Formula	Space group	Functional	Energy spacing of the two uppermost valence bands [eV]
C10H6N2O6Re2	P21/m	r²SCAN+rVV10	0.00
Sr2SiS4	Pnma	r²SCAN+rVV10	0.00
cubic perovskite NdAlO3	Pm-3m	r2SCAN	0.00
NbF5	C2/m	r²SCAN+rVV10	0.00
AcTeCl	P4/nmm	r²SCAN+rVV10	0.00
RbCO2F	P21/m	r2SCAN	0.03
Y4Te3S4	C2/m	r²SCAN+rVV10	0.16
Mg3SnSe4	I-42m	r²SCAN+rVV10	2.10
K2ThSnS4	P2/m	r²SCAN+rVV10	1.41
KHgCl3	C2/m	r²SCAN+rVV10	0.10
CsTbGeS4	P21	r²SCAN+rVV10	0.03
C19H20Ru	P-1	r²SCAN+rVV10	0.00